Computed values

| compound | symmetry | functional | bulk modulus [GPa] |
|---|---|---|---|
| cubic WFeSi | #216 | r²SCAN | 251 |
| Li4GeS4 | Pnma | r²SCAN | 35 |